First-principles data

According to optPBE-vdW, the (100) CuPd6As surface (I4/mmm) (slab thickness = 10.1 Å) (remark: doubtful: it includes the strain energy of another functional's geometry) has a specific surface energy of 1.31 J/m².
At the DFT-LDA level, Au3AgMg6Ba (Amm2) shows a density of electronic states g(E) within roughly 0.4 eV on either side of the Fermi level of 0.491 states/eV per atom.
At the TM level, the (001) Hg3Cs2Ge2S8 surface (P-1) (slab thickness = 8.5 Å) shows an E_vac − E_VBM of 5.77 eV.
According to DFT (PBEsol), a neutral tungsten monovacancy in W2N (P6_3/mmc) (W-rich environment, 24 atoms per supercell) has a formation energy E_f of 2.44 eV.